Formula & Space group & System & Functional & Remark & Result \\
\hline
SrAl$_2$Ge$_2$O$_8$ & P$\bar{3}$, trigonal & Ga replacing Ge, dopant: Ga, 12.5% & r2SCAN meta-GGA & - & total spin magnetic moment of the cell 1 Bohr magnetons; maximum local spin moment 0.651 Bohr magnetons \\
(100)-oriented Hg$_2$ZnSTe$_2$ surface & I$\bar{4}$m2, tetragonal & film 8.7 angstroms in thickness & DFT (PBEsol) & - & VBM depth below vacuum 5.03 eV \\
SrAg$_6$Zn$_6$ & C2/m, monoclinic & Au replacing Zn (site 1 of 2), substituted fraction x = 1/12 & DFT (PBEsol) & - & DOS within ~0.4 eV of E$_F$ 0.335 states/eV per atom \\
GeSiCSn & I2$_1$2$_1$2$_1$, orthorhombic & B replacing C, substituted fraction x = 1/8 & r2SCAN meta-GGA & - & a 5.179 angstrom; b 5.331 angstrom; cell length c 10.50 angstrom; average of the 2 shortest interatomic distances from the doping site 2.028 angstrom; change in cell volume per atom 1.082 % \\
(100)-oriented Y$_2$GaSi$_2$ surface & Immm, orthorhombic & film 8.0 angstroms in thickness & r²SCAN+D3(BJ) & - & WF 3.56 eV \\
(100)-oriented Mn$_3$Ga$_2$Al surface & Cmmm, orthorhombic & film 7.6 angstroms in thickness & DFT-LDA & doubtful & DOS within ~0.2 eV of E$_F$ 0.886 states/eV per atom; DOS spin polarization near E$_F$ -8.11 % \\
Mn$_3$PtNi$_4$ & Cmmm, orthorhombic & - & r²SCAN+rVV10 & - & DOS within ~0.4 eV of E$_F$ 0.692 states/eV per atom; DOS spin polarization near E$_F$ -27.15 %; maximum local spin moment 3.810 Bohr magnetons \\
(10$\bar{1}$1)-oriented NiCu$_8$Ga$_6$ surface & R$\bar{3}$, rhombohedral & film 11.0 angstroms in thickness & HSE06 hybrid DFT & - & computed E$_{gap}$ 0.00 eV \\
CuCd$_2$GaTe$_2$S$_2$ & C2, monoclinic & - & HSE12s & doubtful: it includes the strain energy of another functional's geometry & enthalpy of mixing ΔH$_{mix}$ from the I$\bar{4}$2m end members CuCd$_2$GaTe$_4$ and CuCd$_2$GaS$_4$ 29.78 meV/atom \\
Ir$_2$Pt & - & (010) thin film, thickness of about 12 Å, with substitution of the outermost Ir by Co & HSE06 hybrid DFT & doubtful & WF 4.73 eV \\
NbCu$_2$Zn$_3$ & P4/mmm, tetragonal & Li replacing Zn (14-fold site), substituted fraction x = 1/12 & PET-MAD-S 1.6 (machine-learned potential) & - & substitution energy E$_{sub}$ 0.10 eV \\
Pt3Sn & P63/mmc & (0001) surface, 4.6 Å film & r2SCAN meta-GGA & - & DOS within ~0.2 eV of E$_F$ 1.012 states/eV per atom \\
Fe$_2$CoPt$_3$Ni$_2$ & Pmmm, orthorhombic & neutral vacancy on the Pt sublattice (next to 4 Fe, 4 Ni and 4 Pt), 32-site supercell & r2SCAN meta-GGA & - & DOS within ~0.4 eV of E$_F$ 0.506 states/eV per atom; DOS spin polarization near E$_F$ -44.30 %; total spin magnetic moment of the cell 43.74 Bohr magnetons; maximum local spin moment 3.376 Bohr magnetons \\
CaAgCu4 & F-43m & - & r2SCAN meta-GGA & - & a 7.109 angstrom \\
Ba$_4$AsSe$_2$ & P2$_1$/m, monoclinic & neutral Se-on-As antisite, 28-site supercell & N12 & - & DOS within ~0.4 eV of E$_F$ 0.597 states/eV per atom \\
Ag4SiO4 & P42/n & (001) surface, 4.6 Å film & DFT (PBEsol) & - & CBM depth below vacuum 5.35 eV \\
MgSc$_4$PtCu$_2$ & R$\bar{3}$m, rhombohedral & neutral vacancy on the Sc sublattice (8-fold site), 32-atom supercell, elemental reference states & PET-OMat-S (machine-learned potential) & - & defect formation energy 1.30 eV \\
Mg$_4$Cd$_4$S$_2$AsTe$_5$ & P2, monoclinic & intermediate pair configuration & HSE06 hybrid DFT & doubtful: it includes the strain energy of another functional's geometry & pair interaction energy (negative = attractive) -0.029 eV \\
NbW$_4$ & I4/m, tetragonal & - & DFT (PBEsol) & - & V/N 16.0 Å3/atom \\
(100)-oriented AgBGeO$_4$ surface & I$\bar{4}$, tetragonal & film 9.7 angstroms in thickness & MACE-MPA-0+D3(BJ) (machine-learned potential) & - & specific surface energy 1.22 J/m2 \\
(001)-oriented niobium surface & Cccm, orthorhombic & film 21.6 angstroms in thickness & HSE12s+SOC & - & DOS within ~0.2 eV of E$_F$ 0.951 states/eV per atom \\
Sn$_3$Si$_4$Ge$_7$ & Imm2, orthorhombic & neutral Si-on-Sn antisite (site 1 of 3), 28-site supercell & DFT (PBEsol) & - & DOS within ~0.4 eV of E$_F$ 0.065 states/eV per atom \\
Zr3TiB2 & Cm & - & DFT (PBEsol) & - & bulk modulus B 134 GPa \\
ZrV$_3$C$_4$ & R$\bar{3}$m, rhombohedral & - & PBEsol+DMFT & - & maximum long-time d-shell magnetic moment in the paramagnetic phase 0.154 Bohr magnetons; largest instantaneous d-electron local moment 1.742 Bohr magnetons \\